Crystal & Space group & System & Theory & Remark & Result \\
\hline
Rh$_{4}$NiCu & P3m1, trigonal & - & DFT (LDA) & - & density of states N(E) averaged over approximately E$_{F}$ ± 0.2 eV 1.569 states/eV per atom; spin polarization around the Fermi energy -6.59 %; maximum local spin moment 0.655 μB \\
CrCu$_{3}$ & I4/mmm, tetragonal & - & DFT-PBEsol & not the ground state & density of states N(E) averaged over approximately E$_{F}$ ± 0.2 eV 0.440 states/eV per atom; spin polarization around the Fermi energy 17.16 %; maximum local spin moment 3.225 μB \\
Na$_{6}$CdSn$_{2}$ & C2/m, monoclinic & at 6 GPa & DFT (LDA) & - & density of states N(E) averaged over approximately E$_{F}$ ± 0.2 eV 0.195 states/eV per atom \\
Y$_{5}$ScGa$_{2}$O$_{2}$ & Amm2, orthorhombic & - & hybrid DFT (HSE06) & - & density of states N(E) averaged over approximately E$_{F}$ ± 0.2 eV 0.542 states/eV per atom \\